{"compound": "MgCuZn₁₁", "space_group": "C2/m", "method": "r²SCAN", "ε1 at 633 nm": -25, "ε″(633 nm)": 27}